Simulation summary

Crystal & Symmetry & Case & Theory & Remark & Result \\
\hline
vanadium nitride (V$_{2}$N) & P-31m & antimony replacing vanadium (Sb$_{\mathrm{V}}$), Δμ$_{i}$ ≤ 0 and vacancy E$_{f}$ ≥ 0 as the only bounds on the rich limits, no limits from other compounds & r2SCAN meta-GGA & not checked against measurements & solution energy (V-rich, Sb from bulk Sb) 5.21 eV; solution energy (N-rich, Sb from bulk Sb) 3.56 eV \\
molybdenum nitride (MoN) & Pnma & gallium replacing molybdenum (GaMo) & optB86b-vdW on r2SCAN geometries & not checked against measurements; the perfect host can distort, which makes this less sure & solution energy (against bulk Ga and bulk Mo) 2.08 eV \\